Crystal; Space group; Method; RPA formation energy per F atom [eV]
CoSrF6; R-3m; derived from the RPA on formation and cohesion (on r2SCAN's orbitals); -3.48